Formula; Space group; System; Method; Density of states within about 0.2 eV of the Fermi level [states/eV per atom]
YTaAl4; F-43m; on the lattice of ScTaAl4; BEEF-vdW; 0.305